Computed values

## clean (110) surface of NiAl, surface Al atom (bonded to 6 Ni and 4 Al, and to O of the adsorbate; 0.1 Å above the adsorbate-free surface's top heavy atom; one of 2 alike) beside intact adsorbed HCHO, coverage 1.08 per nm²
PBEsol ΔSCF on r2SCAN+rVV10 geometries results
remark: its lab check passed, but had no case like this
binding energy offset of the aluminum 2p3/2 photoemission peak from the substrate's own peak: 0.39 eV

## bare AlN(10-10), surface Al atom (bonded to 3 N, and to Cl of the adsorbate; 0.1 Å above the adsorbate-free surface's top heavy atom) beside the adsorbed product of the step MoO2Cl2 → MoO2Cl* + Cl*, coverage 1.08 per nm²
PBEsol ΔSCF on r2SCAN+rVV10 geometries results
remark: its lab check passed, but had no case like this; the product may have lower forms
binding energy offset of the aluminum 2p3/2 photoemission peak from the substrate's own peak: 0.91 eV

## Cl-terminated Si(100)-(2×1) (one Cl per dimer atom), Al atom (in C2H6Al; bonded to 2 C, and to Cl of the surface) of reacted AlMe3 (split into C2H6AlCl (with Cl from the slab, with no bond to the surface) and CH3 (on Si)), coverage 0.85 per nm²
r2SCAN ΔSCF on r2SCAN+rVV10 geometries results
remark: not checked against measurements; other products may be lower
Al 2p3/2 core-level shift vs. Al bonded to 3 C in gas-phase Al(CH3)3: -0.02 eV
initial-state part of the Al 2p3/2 shift (relative to Al bonded to 3 C in gaseous AlMe3): 1.22 eV
final-state (screening) part of the Al 2p3/2 shift (relative to Al bonded to 3 C in gaseous AlMe3): -1.24 eV

## clean α-Al$_{2}$O$_{3}$(0001), surface Al atom (bonded to 3 O, and to Cl of the adsorbate; 0.4 Å above the adsorbate-free surface's top heavy atom; one of 2 alike) beside the adsorbed product of the step HfCl3* → HfCl2* + Cl* (earlier: HfCl4 dissociates at its bond to Cl), coverage 0.73 per nm²
r2SCAN ΔSCF on r2SCAN+rVV10 geometries results
remark: its lab check passed, but had no case like this; the product may have lower forms
binding energy offset of the aluminum 2p3/2 photoemission peak from the substrate's own peak: 0.43 eV
initial-state contribution to the Al 2p3/2 core-level shift relative to the substrate peak: 0.17 eV
final-state contribution to the Al 2p3/2 core-level shift relative to the substrate peak: 0.26 eV

## amorphous HfO2 with 6.7 OH per nm², Al atom (bonded to 3 C, and to O of the surface) of intact adsorbed AlMe3, coverage 0.84 per nm²
HSE06 ΔSCF on r2SCAN+rVV10 geometries results
remark: not checked against measurements; one small patch, and a learned potential made the glass; a bond of the surface opens
Al 2p3/2 core-level shift vs. Al bonded to 3 C in gas-phase Al(CH3)3: -2.16 eV

## (101)-oriented α-cristobalite SiO$_{2}$ with a single-silanol surface concentration of 4.9 × 10¹⁴ cm⁻², Al atom (bonded to 3 Br, and to O of the surface) of intact adsorbed AlBr3, coverage 0.61 per nm²
r2SCAN ΔSCF on r2SCAN+rVV10 geometries results
remark: not checked against measurements
shift in Al 2p3/2 core ionisation energy relative to aluminum attached to 3 Br in AlBr$_{3}$ gas: -1.33 eV
Al 2p3/2 binding-energy shift excluding final-state relaxation, relative to Al coordinated to 3 Br in gaseous AlBr$_{3}$: -0.74 eV
Al 2p3/2 BE shift due to final-state effects, referenced to Al with 3 bonded Br neighbors in AlBr$_{3}$ vapor: -0.59 eV

## Ru(0001)-p(2×2)-O (θ = 1/4, hcp sites), Al atom (in C2H6Al; bonded to 2 C, and to O and 2 Ru of the surface) of reacted AlMe3 (split into C2H6Al (on O and Ru) and CH3 (on Ru)), coverage 0.99 per nm²
r2SCAN ΔSCF on r2SCAN+rVV10 geometries results
remark: not checked against measurements; other products may be lower
core-level Al 2p3/2 binding-energy shift (relative to Al bonded to 3 C in gaseous AlMe3, after adding the adsorbate-free surface's work function): -1.28 eV
initial-state part of the Al 2p3/2 shift (relative to Al bonded to 3 C in gaseous AlMe3, after adding the adsorbate-free surface's work function): 1.53 eV
final-state (screening) part of the Al 2p3/2 shift (relative to Al bonded to 3 C in gaseous AlMe3, after adding the adsorbate-free surface's work function): -2.81 eV

## clean (110) surface of RuAl, surface Al atom (bonded to 6 Ru and Al, and to 2 F of the adsorbate; 0.2 Å above the adsorbate-free surface's top heavy atom) beside reacted WF6 (split into F4W (on Al and Ru) and 2 × F (on Al and Ru)), coverage 1.00 per nm²
PBEsol ΔSCF on r2SCAN+rVV10 geometries results
remark: its lab check passed, but had no case like this; other products may be lower
binding energy offset of the aluminum 2p3/2 photoemission peak from the substrate's own peak: 1.27 eV